Simulation summary

crystal; space group; system; method; remark; result
aqueous-phase hydrolysis of the Sn-O linkage by water in the Sn(OH)₃-OSn(OH)₃ cluster representing SnO₂; -; neat H₂O, hydrolytic route, 4 added explicit H₂O; r2SCAN-D4/SMD//B3LYP-D4; "this method missed its lab check; the metal has fewer neighbors than in many solids, so may react far more easily than its film; the metal may hold too few waters; ωB97M-V's barriers on metals are below measured ones; forms with a further bridge, which can be much lower, were left out"; "ΔG‡ at 25 °C (maximum rise in G from the reactants or any prior minimum) 41.3 kJ/mol; per-bond log10 TST rate (rate in s⁻¹) in water alone at T = 25 °C 5.6"
isolated neutral Ti–Tl diatomic system; -; titanium projectile, thallium target at rest, energies in the laboratory system, classical scattering by the repulsive branch of the lowest state identified; scalar-relativistic r2SCAN; not checked against measurements; "nuclear contribution to the stopping cross section at 123 eV 182 eV Å²; nuclear contribution to the stopping cross section at 370 eV 335 eV Å²; nuclear contribution to the stopping cross section at 1234 eV 612 eV Å²; nuclear contribution to the stopping cross section at 3703 eV 980 eV Å²"
bare Cu(111) slab; -; "reaction Ru(EtCp)2 → C14H17Ru* + H* (by C-H scission; Ru(EtCp)2 = bis(ethylcyclopentadienyl)ruthenium) at a full inhibitor layer of ethanol (bound by EtOH → C2H5O* + ½ H2; 4.7 per nm²), slab cell with a surface area of 1.48 nm²"; optB88-vdW//r2SCAN+rVV10; "not checked against measurements; an unconfirmed saddle; the inhibitors move aside, over an unknown barrier"; "TS energy relative to separated reactants 1.10 eV; Ea from the adsorbed state 1.85 eV; TS energy on the inhibited surface relative to that on the uninhibited surface, each at its best site 0.93 eV"
dimerized Si(100) (2×1) with one Si-Cl bond on every dimer atom vs. a-SiO₂ with [OH] = 4.1 nm⁻²; -; initial uptake of SiH3Cl with no inhibitor, precursor pressure of 10 Pa; transition-state theory on rev-vdW-DF2//r2SCAN+rVV10 (no better than guessing on published processes); "this method missed its lab check on sticking probabilities; first steps on ideal surfaces, not a film's selectivity; one patch of a glass that a learned potential made; the limits are for a further step that takes 1 s or no time; the slab has a lower form; this approach missed its lab check on selectivity"; "lower-bound log10 uptake selectivity (rate on Cl-terminated Si over rate on SiO₂) at 400 °C -20.6; lower-bound log10 uptake selectivity (rate on Cl-terminated Si over rate on SiO₂) at 500 °C -19.7; lower-bound log10 uptake selectivity (rate on Cl-terminated Si over rate on SiO₂) at 600 °C -19.0; upper bound of log₁₀ of the uptake rate on chlorine-terminated silicon relative to SiO₂ at 400 °C -5.0; upper bound of log₁₀ of the uptake rate on chlorine-terminated silicon relative to SiO₂ at 500 °C -4.3; upper bound of log₁₀ of the uptake rate on chlorine-terminated silicon relative to SiO₂ at 600 °C -3.8"
amorphous InGaZnO4 (cooled at 3 K/ps); -; "In atom (bonded to 5 O; 3.69 Å from the defect) at an O vacancy (charge +2; the missing O was bonded to 1 In, 1 Ga and 2 Zn; nearest metals Ga at 1.9 Å, In at 2.1 Å, Zn at 2.5 Å, Zn at 2.5 Å and In at 3.7 Å)"; r2SCAN; "such values missed their lab check, which had only other elements; a learned potential made the glass"; "¹¹⁵In C_Q 319 MHz; asymmetry parameter η of the electric field gradient tensor 0.76"
bare Ru(0001) slab; -; "reaction AlCl3 → AlCl2* + Cl* at a full inhibitor layer of aniline (bound by aniline → C6H6N* + ½ H2; 1.9 per nm²), slab cell with a surface area of 1.57 nm²"; optB88-vdW//r2SCAN+rVV10; "not checked against measurements; an unconfirmed saddle"; "TS energy relative to separated reactants -2.30 eV; Ea from the adsorbed state 0.15 eV; TS energy on the inhibited surface relative to that on the uninhibited surface, each at its best site -0.10 eV"
shorted MIM capacitor with a wurtzite Al₀.₆₇Sc₀.₃₃N(0001) dielectric and Pt(111) electrodes; -; 8 cation planes thick, ordered alloy with zigzag chains of the rarer cation, fcc Pt strained to fit the film, abrupt single-domain model, with 1/3 N removed and 1/3 O added for each outermost cation at its top interface, at the bottom electrode; PBEsol on r2SCAN+rVV10 geometries; "the same calculation in r2SCAN+rVV10 missed its lab check; includes any change in the interface's bonding"; ΔΦB for electrons (P away from electrode − P toward electrode) -0.38 eV
(01-12) face of α-AlF₃ after addition of one AlF₃ formula unit; -; reaction Al* + 3 F* + 3 SiBr4(g) → AlBr3(g) + 3 SiFBr3(g) at the added Al atom (originally bonded to 5 F), A = 1.92 nm² per surface cell; RPBE//r2SCAN+rVV10; r2SCAN+rVV10 missed its lab check on which materials etch; overall reaction energy per removed atom 1.04 eV
HN(CH₃)₂* → N(CH₃)₂* + H* on the Al-terminated Al₃Ti(110) surface; -; -; rev-vdW-DF2; not checked against measurements; reaction energy with each species adsorbed separately -0.15 eV
Ca+Zr co-substituted AlN in the zinc blende structure (cation site fractions: Ca 8.33%, Zr 8.33%); -; 0 GPa, Al₄₀Ca₄Zr₄N₄₈ quasirandom supercell, single configuration; HSE06 on r2SCAN+rVV10 geometries; not checked against measurements; "valence-band-edge shift from the wurtzite phase, referenced to the anions 0.05 eV; conduction-band offset relative to the wurtzite phase, aligned at the anions -0.35 eV"
MoO₂ on Mo(111); -; -; optB88-vdW//rev-vdW-DF2; the same calculation in rev-vdW-DF2 missed its lab check on binding energies; "G_ads (harmonic), 10 Pa, 200 °C -5.80 eV; G_ads (harmonic), 10 Pa, 300 °C -5.51 eV; G_ads (harmonic), 10 Pa, 400 °C -5.22 eV"
an O vacancy near the interface of SiO2 on Si0.75Ge0.25(110) strained to Si; -; 4.7 Å into the amorphous SiO2 from interface 2, at a site bonded to 2 Si; HISS; "one site in one model; the same calculation in HSE06 missed its lab check"; effective electron correlation energy, U_eff, of the defect in charge state +1 -3.16 eV
wurtzite GaN with P on 4.17% of the anion sites; -; stress-free, Ga48P2N46 cell; r2SCAN+rVV10; not checked against measurements; open-circuit LA velocity along c, vL^D 8.08 km/s
SnP; I4mm; -; PBEsol; not checked against measurements; "electron-phonon coupling constant λ 0.358; λtr (∥ a) 0.394; transport electron-phonon coupling strength λtr for current along c 0.344; ω_log 16.9 meV"
tetragonal (P42/nmc) HfO₂:Ba with Ba at a cation-site fraction of 3.12% and compensating V_O at an O-site fraction of 1.56%; -; epitaxial constraint: polar phase (111), biaxial strain 0%, orientation of lowest energy for this phase, 1 SQS, Hf₃₁BaO₆₃; r2SCAN+rVV10; "this method missed its lab check; the tetragonal cell is distorted, and is tetragonal only on average"; "⟨ε^S⟩, static relative permittivity 29.0; out-of-plane static permittivity at fixed strain, fourfold axis about 55° from the film normal 28.4; smallest eigenvalue of the static εr tensor at zero strain change 25.1; middle principal static relative permittivity at fixed strain 27.7; highest principal component of the static clamped-strain permittivity 34.1"
dissociation of adsorbed SiHN(CH₃)₂ into adsorbed SiN(CH₃)₂ and an adsorbed H atom on Ni-terminated δ-Ni₂Si(100) (axes b < a < c); -; -; rev-vdW-DF2; this method missed its lab check; Ea from the adsorbed reactant 0.27 eV